DFT results

1. C4H12Cl4S2Sn (space group P2_1/c): r2SCAN+rVV10 shifted to the HSE06 gap refractive index at 589 nm (at 31° from c) 1.78, refractive index at 589 nm (at 59° from a) 1.84, refractive index at 589 nm (along b) 1.85
2. Ba2TaWO6 (space group Fm-3m): r2SCAN+U electrons per atom (filled shells, Ba 5p) 5.9, band centre from the valence band top (filled shells, Ba 5p) -12.91 eV, electrons per atom (filled shells, Ta 5d) 2.4, band centre from the valence band top (filled shells, Ta 5d) -5.80 eV, electrons per atom (filled shells, W 5d) 3.9, band centre from the valence band top (filled shells, W 5d) -3.43 eV